r2SCAN meta-GGA gives SnLuLi in F-43m a D_calc of 6.12 g cm⁻³, an energy relative to competing phases of 193 meV per atom and a cohesive energy (E_coh) of 3.53 eV per atom.
r2SCAN meta-GGA gives Nd2Zn5Ge4 in Amm2 a D_calc of 7.15 g cm⁻³ and a Fermi-level density of states of 0.235 per eV per atom.
r2SCAN+U predicts that W2Mg4O9 in C2/c has a D_calc of 6.30 g cm⁻³ and an energy relative to competing phases of 64 meV per atom.
r2SCAN meta-GGA predicts that HgIn4As5 in I-4 has a D_calc of 6.05 g cm⁻³, an energy relative to competing phases of 80 meV per atom, a cohesive energy (E_coh) of 2.67 eV per atom and a Fermi-level density of states of 0.34 per eV per atom.
r2SCAN meta-GGA predicts that LiCs2PO4 in Cmc21 has a D_calc of 4.31 g cm⁻³, an energy relative to competing phases of -20 meV per atom and a cohesive energy (E_coh) of 4.66 eV per atom.
r2SCAN+U gives CrLi2F4 in C2/m a D_calc of 3.01 g cm⁻³.
r2SCAN meta-GGA predicts that TiW5Ru3Sn in P4/nmm has a D_calc of 14.89 g cm⁻³, a cohesive energy (E_coh) of 6.84 eV per atom and a Fermi-level density of states of 0.575 per eV per atom.
PBE0 gives Sr4Be2Al6O27B8 in R32 a D_calc of 2.62 g cm⁻³ and an energy relative to competing phases of 34 meV per atom.
r2SCAN meta-GGA predicts that Be4Co in I4/m has a D_calc of 3.88 g cm⁻³, an energy relative to competing phases of 28 meV per atom, a cohesive energy (E_coh) of 4.13 eV per atom and a Fermi-level density of states of 0.24 per eV per atom.
r2SCAN+U gives Cr2NiO7 in P21 a D_calc of 3.05 g cm⁻³ and an energy relative to competing phases of 33 meV per atom.
r2SCAN meta-GGA predicts that Al5Zn12Na2 in R-3m has a D_calc of 5.20 g cm⁻³, a cohesive energy (E_coh) of 2.02 eV per atom and a Fermi-level density of states of 0.229 per eV per atom.
r2SCAN+U gives Fe4O5 in Cmcm a D_calc of 5.57 g cm⁻³ and an energy relative to competing phases of 68 meV per atom.
r2SCAN meta-GGA gives Sc4NiN3 in P4/mmm a D_calc of 4.60 g cm⁻³, an energy relative to competing phases of 97 meV per atom, a cohesive energy (E_coh) of 6.04 eV per atom and a Fermi-level density of states of 0.23 per eV per atom.
r2SCAN meta-GGA gives ScHfN2 in I41/amd a D_calc of 9.14 g cm⁻³, an energy relative to competing phases of -7 meV per atom, a cohesive energy (E_coh) of 7.11 eV per atom and a Fermi-level density of states of 0.21 per eV per atom.
r2SCAN meta-GGA predicts that Gd2W4O15 in P21/c has a D_calc of 6.24 g cm⁻³, an energy relative to competing phases of 24 meV per atom and a cohesive energy (E_coh) of 6.64 eV per atom.
vdW-DF-cx gives GeSbTe3 in R3m a D_calc of 6.59 g cm⁻³, an energy relative to competing phases of 23 meV per atom and a Fermi-level density of states of 0.57 per eV per atom.
r2SCAN meta-GGA gives Ti2ZrB6 in P6/mmm a D_calc of 5.07 g cm⁻³, an energy relative to competing phases of 39 meV per atom, a cohesive energy (E_coh) of 6.86 eV per atom and a Fermi-level density of states of 0.11 per eV per atom.
r2SCAN meta-GGA gives Os4Re3Mo in P-6m2 a D_calc of 20.35 g cm⁻³, an energy relative to competing phases of 41 meV per atom, a cohesive energy (E_coh) of 7.64 eV per atom and a Fermi-level density of states of 0.66 per eV per atom.
r2SCAN meta-GGA gives ordered Ga0.5Al0.5 in P-3m1 a D_calc of 4.77 g cm⁻³, a cohesive energy (E_coh) of 3.17 eV per atom and a Fermi-level density of states of 0.351 per eV per atom.
r2SCAN meta-GGA gives MnBeB3 in P2/m a D_calc of 4.21 g cm⁻³, an energy relative to competing phases of 132 meV per atom, a cohesive energy (E_coh) of 5.24 eV per atom and a Fermi-level density of states of 0.12 per eV per atom.
r2SCAN+rVV10 gives La4Be5B11O27F in P1 a D_calc of 4.76 g cm⁻³, an energy relative to competing phases of 30 meV per atom and a cohesive energy (E_coh) of 6.90 eV per atom.
r2SCAN+rVV10 gives AlTa4Se8 in F-43m a D_calc of 8.19 g cm⁻³, an energy relative to competing phases of -17 meV per atom, a cohesive energy (E_coh) of 5.41 eV per atom and a Fermi-level density of states of 0.53 per eV per atom.
r2SCAN meta-GGA gives Sn4RuK4 in P4/mcc a D_calc of 3.75 g cm⁻³, an energy relative to competing phases of 165 meV per atom, a cohesive energy (E_coh) of 2.69 eV per atom and a Fermi-level density of states of 0.22 per eV per atom.
r2SCAN meta-GGA predicts that TiTaC2 in P4/mmm has a D_calc of 9.85 g cm⁻³, an energy relative to competing phases of -1 meV per atom, a cohesive energy (E_coh) of 7.87 eV per atom and a Fermi-level density of states of 0.29 per eV per atom.